Computed values

At the DFT (LDA) level, C10H10Au2Cl2N2S2 (space group P-1) (remark: doubtful: it includes the strain energy of another functional's geometry) shows an energy of formation of -0.04 eV per atom.
At the HSE06+D3 level, InGa2TeSe2 (space group P3m1) (at 1.5 GPa) shows a calculated smallest direct gap of 0.909 eV.